DFT results

According to rev-vdW-DF2, HI on Al/Co-terminated CoAl(110) in the presence of preadsorbed iodine (3.3 × 10¹⁴ atoms/cm²) (surface cell area 0.91 nm²) has a d_min(I–Co), adsorbate I to surface Co of 2.54 angstrom and an I-H bond length of the adsorbed species of 1.69 angstrom.